Calculations on an In atom (neighbours O at 2.05, 2.10, 2.14, 2.16 and 2.58 Å; nearest metal Zn at 3.07 Å; 2.85 Å from the defect) at an O vacancy holding two H (charge +1; as one H on metal and a hydroxyl; the missing O was bonded to 1 In, 1 Ga and 1 Zn; nearest metals Ga at 1.7 Å, Zn at 2.0 Å, Zn at 2.9 Å, In at 3.0 Å and In at 3.6 Å) in a-InGaZnO4 at a low density of 5.24 g/cm³ with HSE06 on r2SCAN geometries (remark: a learned potential made the glass) yield a N_s↑ − N_s↓ in the atom's PAW sphere of 0.011 electrons, an α minus β p-electron population in the atom's PAW sphere of 0.002 electrons and a d-orbital spin population in the atom's PAW sphere of 0.000 electrons.